First-principles data

[DFT (LDA)] lead tin sulfide PbSnS2 (space group P63mc, No. 186): computed minimum direct band gap = 1.417 eV
[hybrid DFT (HSE06)] Ga2BN2P (space group Imm2), -1% uniaxial strain along [001]: computed minimum direct band gap = 2.431 eV